First-principles data

Formula  Symmetry  Case  Theory  E$_{vac}$ − E$_{CBM}$ [eV]
rhombohedral Te$_{2}$As$_{2}$S  R$\bar{3}$m, #166  two-dimensional (2D) nanosheet, N = 3 layers  LDA  4.18